A neutral Nb vacancy defect in tetragonal Nb3Si (site 8g at 0.1 0.23 0.02, Nb-rich) was studied in r2SCAN, where its unrelaxed formation energy E_f equals 3.47 eV and its ΔM_tot equals 0.0 Bohr magnetons. Within r2SCAN with HSE06 band edges, Ga on the Al site in ordered Ga0.2Al0.8P in #44 (site 4d at 0 0.4 0, in the growth that favours it most) is found to have a formation energy E_f of the defect with charge 0 for a Fermi level at the top of the valence band of 0.02 eV. A (101) slab of Na2PdCl4 (sodium tetrachloropalladate) in #130 (outermost layer Cl, subsurface Cl) was studied in r2SCAN, where its Δz of surface Cl (positive away from the slab center) equals -0.32 Å. A (100) slab of DyLiRb2Br6 in #225 (outermost layer a half layer of Rb2Br2, subsurface LiDyBr4) was studied in r2SCAN+rVV10, where its Δz of surface Rb (positive away from the slab center) equals -0.50 Å and its Δz of surface Br (positive away from the slab center) equals 0.12 Å.